First-principles data

When an intermediate formed when RhF6 undergoes gas-phase ligand exchange with SiCl4 to yield RhClF5 and SiCl3F (quartet, whose only reacting bonds are the old Rh-F and the new Si-F) is calculated with ωB97X-D3(BJ), the entropy with respect to the infinitely separated reactants (298 K, 1 bar) is -102.6 J/(mol K), the Hirshfeld charge of the first reactant fragment is -0.28 e and the sum of atomic spin populations over the first reactant is 2.03. We ran ωB97X-D3(BJ) on the reactant complex of the gas-phase ligand exchange Ti(CH3)2Cp2 + AlCl3 → Ti(CH3)2CpCl + AlCpCl2 (singlet) and found that its entropy with respect to the infinitely separated reactants (298 K, 1 bar) is -165.8 J/(mol K), its carbon–aluminum interatomic distance for the additional bond joining the reactants is 2.11 Å, its bond order (Mayer) of the additional C···Al bonding interaction between the reactants is 0.62, its hydrogen–aluminum interatomic distance for the additional bond joining the reactants is 2.12 Å, its bond order (Mayer) of the additional H···Al bonding interaction between the reactants is 0.13 and its Hirshfeld charge of the first reactant fragment is 0.39 e. When the reactant adduct of the vapor-phase abstraction step Nb(CH3)3Cl2 + Cl → Nb(CH2)(CH3)2Cl2 + HCl (doublet) is calculated with ωB97X-D3(BJ), the entropy with respect to the infinitely separated reactants (298 K, 1 bar) is -125.2 J/(mol K), the niobium–chlorine interatomic distance for the additional bond joining the reactants is 2.55 Å, the bond order (Mayer) of the additional Nb···Cl bonding interaction between the reactants is 0.60, the Cl···Cl separation in the additional bonding interaction between the two reactants is 2.49 Å, the Mayer bond order (MBO) of the additional Cl···Cl interaction between the reactants is 0.47 and the Hirshfeld charge of the first reactant fragment is 0.06 e. When the prereaction complex for gas-phase formation of Ta(OOH)Br4 and HBr from TaBr5 and H2O2 by protonolysis (singlet) is calculated with ωB97X-D3(BJ), the entropy with respect to the infinitely separated reactants (298 K, 1 bar) is -154.2 J/(mol K) and the Hirshfeld charge of the first reactant fragment is -0.14 e. When the pre-reaction complex of the gas-phase ligand exchange TaBr5 + SiH(CH3)3 → TaHBr4 + SiBr(CH3)3 (singlet) is calculated with ωB97X-D3(BJ), the entropy with respect to the infinitely separated reactants (298 K, 1 bar) is -156.8 J/(mol K) and the Hirshfeld charge of the first reactant fragment is -0.13 e. When the reactant complex of the gas-phase reaction Hf(CH3)2Cp2 + HOSiH2OSiH2OH → Hf(OSiH2OSiH2OH)(CH3)2Cp + CpH (singlet; path: direct proton transfer from the second OH; second reactant: a molecular model of a pair of neighbouring silanols; surface modeled: silica) is calculated with ωB97X-D3(BJ), the entropy with respect to the infinitely separated reactants (298 K, 1 bar) is -193.0 J/(mol K) and the Hirshfeld charge of the first reactant fragment is 0.05 e. We ran ωB97X-D3(BJ) on an intermediate of the gas-phase ligand exchange Rh(C2H4)2(acac) + GeH4 → RhH(C2H4)2 + GeH3OC(CH3)(CHC(CH3)(O)) (singlet, whose only reacting bonds are the old Rh-O and the new Rh-H; acac: acetylacetonate) and found that its entropy with respect to the infinitely separated reactants (298 K, 1 bar) is -132.8 J/(mol K), its rhodium–germanium interatomic distance for the additional bond joining the reactants is 2.40 Å, its bond order (Mayer) of the additional Rh···Ge bonding interaction between the reactants is 0.85, its carbon–germanium interatomic distance for the additional bond joining the reactants is 2.73 Å, its bond order (Mayer) of the additional C···Ge bonding interaction between the reactants is 0.12 and its Hirshfeld charge of the first reactant fragment is 0.16 e. When the reactant complex of the gas-phase protolysis WH2Cp2 + HBr → WHCp2Br + H2 (singlet) is calculated with ωB97X-D3(BJ), the entropy with respect to the infinitely separated reactants (298 K, 1 bar) is -131.1 J/(mol K) and the Hirshfeld charge of the first reactant fragment is 0.11 e. We ran ωB97X-D3(BJ) on the product complex of the gas-phase ligand exchange Ti(CH3)I3 + Al(CH3)3 → Ti(CH3)2I2 + Al(CH3)2I (singlet) and found that its entropy with respect to the infinitely separated reactants (298 K, 1 bar) is -162.5 J/(mol K), its iodine–aluminum interatomic distance for the additional bond joining the reactants is 2.63 Å, its bond order (Mayer) of the additional I···Al bonding interaction between the reactants is 0.62 and its Hirshfeld charge of the first reactant fragment is 0.06 e. When the reactant complex (RC) of the silylation RhCl3(g) + SiHCl3(g) → Rh(SiCl3)Cl2(g) + HCl(g) (singlet) is calculated with ωB97X-D3(BJ) (remark: a ground state's spin is unsure), the entropy with respect to the infinitely separated reactants (298 K, 1 bar) is -170.2 J/(mol K). When the product complex of the gas-phase protolysis Rh(EtCp)(chd) + N2H4 → Rh(NH2NH)(chd) + EtCpH (singlet; EtCpH: 1-ethylcyclopentadiene, chd: 1,3-cyclohexadiene) is calculated with ωB97X-D3(BJ), the entropy with respect to the infinitely separated reactants (298 K, 1 bar) is -180.4 J/(mol K) and the Hirshfeld charge of the first reactant fragment is 0.04 e. We ran ωB97X-D3(BJ) on the pre-reaction complex of the gas-phase ligand exchange TaHBr4 + AlH3 → TaH2Br3 + AlH2Br (singlet) and found that its entropy with respect to the infinitely separated reactants (298 K, 1 bar) is -159.5 J/(mol K), its tantalum–aluminum interatomic distance for the additional bond joining the reactants is 2.84 Å, its bond order (Mayer) of the additional Ta···Al bonding interaction between the reactants is 0.39, its hydrogen–aluminum interatomic distance for the additional bond joining the reactants is 1.72 Å, its bond order (Mayer) of the additional H···Al bonding interaction between the reactants is 0.41 and its Hirshfeld charge of the first reactant fragment is 0.03 e.